Computed values

Task: estimate the MACE-MPA-0 (machine-learned potential) result for BaIn2Te3Se (C2).
Answer: compression modulus 20 GPa

Task: estimate the PBEsol result for rhombohedral RbSbTe2 (R3m).
Answer: compression modulus 28 GPa

Task: estimate the PBEsol result for monoclinic In3Sc6PN2 (C2/m).
Answer: compression modulus 93 GPa

Q: What does PBEsol give for Na5InO4 (C2/m)?
A: The compression modulus is 52 GPa.

Q: What does PET-OMat-S (machine-learned potential) give for cubic Ir4YMg (F-43m)?
A: The compression modulus is 196 GPa.

Q: What does HSE12 give for monoclinic ordered ZnTe0.5Se0.5 (Cm)?
A: The compression modulus is 37 GPa.

Q: What does PET-OMat-S (machine-learned potential) give for rhombohedral Al5P3AsSb (R3m)?
A: The compression modulus is 69 GPa.

Q: What does PET-OMat-S (machine-learned potential) give for monoclinic Al4InP2Sb3 (Cm)?
A: The compression modulus is 55 GPa.